Computed values

PBEsol predicts that Sr₂Te₃ [P-1] (remark: doubtful) has an average electronic part of the relative permittivity of 12.93 and a long-wavelength index of refraction (isotropic average) of 3.596.
PBEsol predicts that AuK₅P₂ [R-3m] (remark: doubtful) has an average electronic part of the relative permittivity of 6.116 and a long-wavelength index of refraction (isotropic average) of 2.473.
PBEsol gives Y₂CuPSe₂ [I-4m2] (remark: doubtful) an average electronic part of the relative permittivity of 8.265 and a long-wavelength index of refraction (isotropic average) of 2.875.
PBEsol predicts that LaScSe₃ [P2₁/m] (remark: doubtful) has an average electronic part of the relative permittivity of 9.838 and a long-wavelength index of refraction (isotropic average) of 3.136.
PBEsol gives Cd₃Be₃SeTe₅ [P3m1] (remark: doubtful) an average electronic part of the relative permittivity of 8.070 and a long-wavelength index of refraction (isotropic average) of 2.841.
PBEsol predicts that InBi₂Se₄Cl [C2/m] (remark: doubtful) has an average electronic part of the relative permittivity of 13.98 and a long-wavelength index of refraction (isotropic average) of 3.739.
HLE16 gives Cs3NaS2 [P-4m2] an average electronic part of the relative permittivity of 2.793 and a long-wavelength index of refraction (isotropic average) of 1.671.
SOGGA11 predicts that Al4P3Bi [I-42m] (remark: doubtful) has an average electronic part of the relative permittivity of 11.13 and a long-wavelength index of refraction (isotropic average) of 3.336.
N12 gives InNa₂H₅ [P4/mmm] (remark: doubtful) an average electronic part of the relative permittivity of 3.543 and a long-wavelength index of refraction (isotropic average) of 1.882.
PBEsol gives Pt₂TiZrSi₂ [P-4m2] (remark: doubtful) an average electronic part of the relative permittivity of 17.30 and a long-wavelength index of refraction (isotropic average) of 4.159.
PBEsol gives CuK₄RbSb₂ [R-3m] (remark: doubtful) an average electronic part of the relative permittivity of 6.784 and a long-wavelength index of refraction (isotropic average) of 2.605.
PBEsol gives CdZn5S4Te2 [R3] (remark: doubtful) an average electronic part of the relative permittivity of 7.082 and a long-wavelength index of refraction (isotropic average) of 2.661.